{"compound": "PdPtAuB", "space_group": "R3m", "method": "DFT-r2SCAN", "elastic constant (C11) [GPa]": 201, "elastic constant (C12) [GPa]": 129, "elastic constant (C13) [GPa]": 162, "elastic constant (C33) [GPa]": 238, "elastic constant (C44) [GPa]": 58.1, "elastic constant (C14) [GPa]": 0.4}
{"compound": "iron thioaluminate (FeAl2S4)", "space_group": "I-42m", "method": "DFT-r2SCAN", "elastic constant (C11) [GPa]": 74.0, "elastic constant (C12) [GPa]": 49.5, "elastic constant (C13) [GPa]": 32.2, "elastic constant (C33) [GPa]": 72.1, "elastic constant (C44) [GPa]": 34.1, "elastic constant (C66) [GPa]": 54.8}
{"compound": "Fe5Ti3O12", "space_group": "P1", "method": "r²SCAN+U", "elastic constant (C24) [GPa]": 14.4, "elastic constant (C25) [GPa]": -2.0, "elastic constant (C26) [GPa]": -2.7, "elastic constant (C34) [GPa]": 14.5, "elastic constant (C35) [GPa]": 1.4, "elastic constant (C36) [GPa]": -0.3}
{"compound": "InGeF7", "space_group": "P21", "method": "DFT-r2SCAN", "elastic constant (C44) [GPa]": 48.6, "elastic constant (C55) [GPa]": 15.7, "elastic constant (C66) [GPa]": 87.1, "elastic constant (C15) [GPa]": 4.8, "elastic constant (C25) [GPa]": 4.2, "elastic constant (C35) [GPa]": 16.5}
{"compound": "C4H6ClLiN2", "space_group": "Pca21", "method": "r²SCAN+rVV10", "elastic constant (C44) [GPa]": 2.4, "elastic constant (C55) [GPa]": 2.5, "elastic constant (C66) [GPa]": 5.1}
{"compound": "trigonal barium silicide", "space_group": "P-3m1", "method": "DFT-r2SCAN", "elastic constant (C11) [GPa]": 123, "elastic constant (C12) [GPa]": 32.9, "elastic constant (C13) [GPa]": 26.9, "elastic constant (C33) [GPa]": 83.9, "elastic constant (C44) [GPa]": 51.6, "elastic constant (C14) [GPa]": -21.2}
{"compound": "Zn2NBr", "space_group": "Pna21", "method": "DFT-r2SCAN", "elastic constant (C44) [GPa]": 21.2, "elastic constant (C55) [GPa]": 15.9, "elastic constant (C66) [GPa]": 36.4}
{"compound": "Ba2Ag(PO4)2", "space_group": "C2/m", "method": "DFT-r2SCAN", "elastic constant (C44) [GPa]": 12.9, "elastic constant (C55) [GPa]": 26.1, "elastic constant (C66) [GPa]": 23.2, "elastic constant (C15) [GPa]": 1.0, "elastic constant (C25) [GPa]": 5.8, "elastic constant (C35) [GPa]": -9.4}
{"compound": "SrCoTeO6", "space_group": "C2", "method": "r²SCAN+U", "elastic constant (C46) [GPa]": -18.4}
{"compound": "MgIn6Sn", "space_group": "P4/mmm", "method": "DFT-r2SCAN", "elastic constant (C11) [GPa]": 47.9, "elastic constant (C12) [GPa]": 41.1, "elastic constant (C13) [GPa]": 45.2, "elastic constant (C33) [GPa]": 43.7, "elastic constant (C44) [GPa]": 5.8, "elastic constant (C66) [GPa]": 11.4}
{"compound": "CuTaS3", "space_group": "P21/m", "method": "r²SCAN+rVV10", "elastic constant (C46) [GPa]": -0.2}
{"compound": "Y2PtAg3", "space_group": "Pmm2", "method": "DFT-r2SCAN", "elastic constant (C11) [GPa]": 86.0, "elastic constant (C12) [GPa]": 45.0, "elastic constant (C13) [GPa]": 45.5, "elastic constant (C22) [GPa]": 128, "elastic constant (C23) [GPa]": 106, "elastic constant (C33) [GPa]": 130}
{"compound": "Sr4P2BrCl", "space_group": "P2/m", "method": "r²SCAN+rVV10", "elastic constant (C46) [GPa]": 3.1}
{"compound": "NiFe3V2(PO4)6", "space_group": "P1", "method": "r²SCAN+U", "elastic constant (C45) [GPa]": -3.9, "elastic constant (C46) [GPa]": 2.0, "elastic constant (C56) [GPa]": 10.3}
{"compound": "LiHgPO4", "space_group": "P-421m", "method": "DFT-r2SCAN", "elastic constant (C11) [GPa]": 146, "elastic constant (C12) [GPa]": 111, "elastic constant (C13) [GPa]": 64.1, "elastic constant (C33) [GPa]": 83.3, "elastic constant (C44) [GPa]": 27.2, "elastic constant (C66) [GPa]": 63.7}
{"compound": "ErPdSi", "space_group": "Pmmn", "method": "DFT-r2SCAN", "elastic constant (C44) [GPa]": 51.3, "elastic constant (C55) [GPa]": 73.4, "elastic constant (C66) [GPa]": 54.2}